Q: What does phonons alone in r²SCAN, at 300 K give for CeNPRh [P4/nmm]?
A: The r2SCAN electron mean free path at 300 K is 4.9 nm.